H at the Σ9 (221)[1-10] symmetric tilt grain boundary in bcc Mo, most stable site, one solute atom per 0.89 nm² by r²SCAN -> minimum H-Mo distance from the solute 1.92 Å, Bader charge of solute H -0.48 e, site volume of the H solute from Voronoi tessellation 11.4 Å3
H at the coincidence interface of Mo(110) with N-terminated TiN(111), most stable site, one solute atom per 0.98 nm², matched at 14:13 surface cells, rotated by 0.8°, TiN strained by 0.2% and -2.7% by r²SCAN (remark: an idealized interface, with no sites tried inside the TiN) -> minimum H-Mo distance from the solute 1.99 Å, Bader charge of solute H -0.53 e, site volume of the H solute from Voronoi tessellation 9.0 Å3